According to r²SCAN+rVV10, monoclinic C9H16O5Si2 (space group C2/c) has a stiffness coefficient c46 of 1.2 GPa.

According to DFT-r2SCAN, monoclinic AlCu2S3 (space group Cc) has a reflectance at 450 nm of 12 %, a reflectance at 550 nm of 11 %, a reflectance at 633 nm of 6 % and a reflectance at 650 nm of 6 %.

According to DFT-r2SCAN, monoclinic Ag2Au6Pt (space group C2/m) has a DOS at the Fermi level (SOC included) of 0.30 per eV per atom.

According to r²SCAN+rVV10, tetragonal FrGdSe4 (space group P4/nbm) has a mean combined spin moment of each Gd atom and the polarization it induces of 7 Bohr magnetons.